DFT results

## OH⁻-induced Si–C bond scission in Si(OSiH3)(OH)2–CH3 (low-k OSG cluster model) in aqueous solution, with 3 extra explicit water molecules and 1 M etchant, via an associative route
DLPNO-CCSD(T)/CBS//B3LYP-D4 plus ωB97M-V/SMD solvation results
remark: this method missed its lab check; B3LYP-D4 and ωB97M-V disagree, so the saddle may be misplaced
ΔG‡(25 °C, largest rise from reactants or any earlier minimum): 128.9 kJ mol⁻¹
log10 of the Eyring rate constant per bond (s⁻¹) at 25 °C and 1 M etchant: -9.8

## cleavage of chlorine from surface-bound Al(C2H5)2Cl, with Al(C2H5)2 and Cl both staying adsorbed, on RuAl(100) terminated by aluminum
rev-vdW-DF2 results
remark: this method missed its lab check; the saddle has no imaginary mode on a rigid slab; the top lies below the separated reactants or products
activation energy (E_a) relative to the adsorbed reactant state: 0.53 eV
TS energy vs. gas-phase reactant: -1.42 eV